DFT-LDA predicts that the neutral Li interstitial in Ti2HfO6 in P1, triclinic (supercell of 36 atoms) has a total spin moment ms of the cell of 0.999 μ_B and a largest on-site spin moment of 0.469 μ_B.
hybrid DFT (HSE06) predicts that Cs4Pd2Te3Se in Pm has a GH of 5.63 GPa, a Young's modulus E in the Hill approximation of 15.55 GPa, a νH of 0.382, a longitudinal sound speed in the polycrystalline material of 2.338 km/s, a transverse acoustic velocity vT in polycrystalline form of 1.022 km/s and a Debye temperature from elastic constants of 102.9 K.
hybrid DFT (HSE06) predicts that the neutral S self-interstitial in Sn3TiS7Se in R3m, rhombohedral (supercell of 24 atoms) (remark: doubtful: the cell, or its vacuum, may be too small for this result) has a calculated widest band gap in the vicinity of the Fermi level of 0.939 eV and a calculated highest occupied to lowest unoccupied eigenvalue gap of 0.939 eV.
DFT (r2SCAN) predicts that neutral antisite Ag on the Te sublattice in SnZnAg2S2Te2 in Fmm2, orthorhombic (supercell of 32 atoms) has an average outward displacement of the defect's nearest neighbors of 0.004 Å and a maximum atomic displacement in the host lattice of 0.439 Å.